[r2SCAN+D3(BJ)] V5Se2S2 (C2/m), (001) surface, 6.4 Å film (remark: doubtful): net moment = 0.47 μB per atom
[PBEsol] TiRh, slab model of the (001) surface, thickness of about 8 Å, with substitution of the outermost Rh by Au: net moment = 0.06 μB per atom
[r2SCAN] TaFe2Pt (No. 119), (100) surface, 7.4 Å slab: net moment = 1.16 μB per atom
[HSE06] CaCoSb2, (101) film, about 8 Å thick (on the ordered crystal's own axes): net moment = 0.38 μB per atom